Simulation summary

* Ag2ZnTeI2 (space group P3m1): r2SCAN+rVV10 atomic volume 32 A^3/atom
* potassium copper zirconium selenide KCuZrSe3 (space group Cmmm): HSE atomic volume 25 A^3/atom